Task: estimate the r2SCAN with spin–orbit coupling result for Cu2GeTeS2 (Imm2).
Answer: valence-band spin splitting 20 meV, spin-splitting coefficient α_VB 0.92 eV Å and spin-orbit-induced spin splitting in the conduction band 14 meV

Q: What does r2SCAN with spin–orbit coupling give for lanthanum vanadate (LaVO4) (I4_1/a)?
A: The valence-band spin splitting is 0.00 meV, the spin-splitting coefficient α_VB is 0.00 eV Å, the spin-orbit-induced spin splitting in the conduction band is 0.00 meV and the linear spin-splitting coefficient of the conduction band is 0.00 eV Å.

Task: estimate the r2SCAN with spin–orbit coupling result for RbAg2Br2Cl (P21/m).
Answer: valence-band spin splitting 0.00 meV, spin-splitting coefficient α_VB 0.00 eV Å, spin-orbit-induced spin splitting in the conduction band 0.00 meV and linear spin-splitting coefficient of the conduction band 0.00 eV Å

Task: estimate the r2SCAN with spin–orbit coupling result for NaAg3F4 (Pmmn).
Answer: valence-band spin splitting 0.00 meV, spin-splitting coefficient α_VB 0.00 eV Å, spin-orbit-induced spin splitting in the conduction band 0.00 meV and linear spin-splitting coefficient of the conduction band 0.00 eV Å

Q: What does r2SCAN with spin–orbit coupling give for BiCoSe (P213)?
A: The valence-band spin splitting is 170 meV and the spin-orbit-induced spin splitting in the conduction band is 16 meV.

Task: estimate the r2SCAN with spin–orbit coupling result for LaY3V4O16 (C222).
Answer: valence-band spin splitting 0.00 meV and spin-orbit-induced spin splitting in the conduction band 0.00 meV

Task: estimate the r2SCAN with spin–orbit coupling result for Rb4PdP2Se8 (P-1).
Answer: valence-band spin splitting 0.00 meV, spin-splitting coefficient α_VB 0.00 eV Å, spin-orbit-induced spin splitting in the conduction band 0.00 meV and linear spin-splitting coefficient of the conduction band 0.00 eV Å

Task: estimate the r2SCAN with spin–orbit coupling result for InPS4 (P2_1/c).
Answer: valence-band spin splitting 0.00 meV, spin-splitting coefficient α_VB 0.00 eV Å, spin-orbit-induced spin splitting in the conduction band 0.00 meV and linear spin-splitting coefficient of the conduction band 0.00 eV Å

Q: What does r2SCAN with spin–orbit coupling give for La3CuO2Se3 (Pnma)?
A: The valence-band spin splitting is 0.00 meV, the spin-splitting coefficient α_VB is 0.00 eV Å, the spin-orbit-induced spin splitting in the conduction band is 0.00 meV and the linear spin-splitting coefficient of the conduction band is 0.00 eV Å.

Q: What does r2SCAN with spin–orbit coupling give for sodium trichloromercurate (NaHgCl3) (Pnma)?
A: The valence-band spin splitting is 0.00 meV, the spin-splitting coefficient α_VB is 0.00 eV Å, the spin-orbit-induced spin splitting in the conduction band is 0.00 meV and the linear spin-splitting coefficient of the conduction band is 0.00 eV Å.

Q: What does r2SCAN with spin–orbit coupling give for Ca2SbF (Cmce)?
A: The valence-band spin splitting is 0.00 meV, the spin-splitting coefficient α_VB is 0.00 eV Å, the spin-orbit-induced spin splitting in the conduction band is 0.00 meV and the linear spin-splitting coefficient of the conduction band is 0.00 eV Å.

Task: estimate the r2SCAN with spin–orbit coupling result for C4N4Te (P212121).
Answer: valence-band spin splitting 2 meV and spin-orbit-induced spin splitting in the conduction band 0.00 meV

Task: estimate the r2SCAN with spin–orbit coupling result for Na4Ca2SnP4 (Cc).
Answer: valence-band spin splitting 0.00 meV and spin-orbit-induced spin splitting in the conduction band 0.00 meV

Q: What does r2SCAN with spin–orbit coupling give for C21H15BrN2S (P-1)?
A: The valence-band spin splitting is 0.00 meV, the spin-splitting coefficient α_VB is 0.00 eV Å, the spin-orbit-induced spin splitting in the conduction band is 0.00 meV and the linear spin-splitting coefficient of the conduction band is 0.00 eV Å.

Task: estimate the r2SCAN with spin–orbit coupling result for AcAg2BSe4 (I222).
Answer: valence-band spin splitting 1 meV, spin-splitting coefficient α_VB 0.07 eV Å, spin-orbit-induced spin splitting in the conduction band 2 meV and linear spin-splitting coefficient of the conduction band 0.09 eV Å

Task: estimate the r2SCAN with spin–orbit coupling result for Cs4V2O7 (C2/m).
Answer: valence-band spin splitting 0.00 meV, spin-splitting coefficient α_VB 0.00 eV Å, spin-orbit-induced spin splitting in the conduction band 0.00 meV and linear spin-splitting coefficient of the conduction band 0.00 eV Å

Task: estimate the r2SCAN with spin–orbit coupling result for LiCuGeS3 (P2_1/m).
Answer: valence-band spin splitting 0.00 meV, spin-splitting coefficient α_VB 0.00 eV Å, spin-orbit-induced spin splitting in the conduction band 0.00 meV and linear spin-splitting coefficient of the conduction band 0.00 eV Å

Q: What does r2SCAN with spin–orbit coupling give for C10H16CdN2O4S4 (P-1)?
A: The valence-band spin splitting is 0.00 meV, the spin-splitting coefficient α_VB is 0.00 eV Å, the spin-orbit-induced spin splitting in the conduction band is 0.00 meV and the linear spin-splitting coefficient of the conduction band is 0.00 eV Å.

Q: What does r2SCAN with spin–orbit coupling give for Na2SbF5 (P212121)?
A: The valence-band spin splitting is 4 meV and the spin-orbit-induced spin splitting in the conduction band is 0.00 meV.

Q: What does r2SCAN with spin–orbit coupling give for silver phosphate (Ag3PO4) (R3c)?
A: The valence-band spin splitting is 6 meV, the spin-splitting coefficient α_VB is 0.09 eV Å and the spin-orbit-induced spin splitting in the conduction band is 0.00 meV.

Task: estimate the r2SCAN with spin–orbit coupling result for RaScF5 (Cmcm).
Answer: valence-band spin splitting 0.00 meV, spin-splitting coefficient α_VB 0.00 eV Å, spin-orbit-induced spin splitting in the conduction band 0.00 meV and linear spin-splitting coefficient of the conduction band 0.00 eV Å

Q: What does r2SCAN with spin–orbit coupling give for BiSnO2F (P2_1/m)?
A: The valence-band spin splitting is 0.00 meV, the spin-splitting coefficient α_VB is 0.00 eV Å, the spin-orbit-induced spin splitting in the conduction band is 0.00 meV and the linear spin-splitting coefficient of the conduction band is 0.00 eV Å.

Task: estimate the r2SCAN with spin–orbit coupling result for Ba4NpN5 (I4).
Answer: valence-band spin splitting 6 meV, spin-splitting coefficient α_VB 0.11 eV Å and spin-orbit-induced spin splitting in the conduction band 13 meV

Task: estimate the r2SCAN with spin–orbit coupling result for BiPdScSe3 (P21/m).
Answer: valence-band spin splitting 0.00 meV, spin-splitting coefficient α_VB 0.00 eV Å, spin-orbit-induced spin splitting in the conduction band 0.00 meV and linear spin-splitting coefficient of the conduction band 0.00 eV Å